compound	space group	system	functional	remark	¹⁴N HFC principal value Aii (lowest in magnitude) [MHz]	intermediate-magnitude principal value of the ¹⁴N hyperfine tensor [MHz]	A(¹⁴N) principal value (largest in magnitude) [MHz]	core contribution to A_iso(¹⁴N) [MHz]
BN	F-43m	interstitial H next to interstitial H, charge +1, spin 1/2, about C3v symmetry, nucleus: N with 4 B at 1.56 to 1.61 Å and 1 H at 1.68 Å, 1.68 Å from the atom with the most spin, mean of 3 alike	HSE06 hybrid DFT	this charge is never the stable one	11.6	11.8	23.5	-3.34
wurtzite AlN	P63mc	Be on Al's site next to a vacancy of N, charge +1, spin 1/2, about Cs symmetry, nucleus: N with 4 Al at 1.85 to 1.91 Å, 1.85 Å from the atom with the most spin, mean of 2 alike	HSE06 hybrid DFT	-	4.18	4.25	8.61	-1.27